Simulation summary

crystal, symmetry, method, result
BiSn4Te7, P-3m1, r²SCAN+rVV10, ρλ product along the least favorable axis 57.4 ×10⁻¹⁶ Ω m²
Sr3Mg2Au4, C2/m, r2SCAN, dNN(Mg–Au) 2.74 angstrom; dNN(Sr–Au) 3.16 angstrom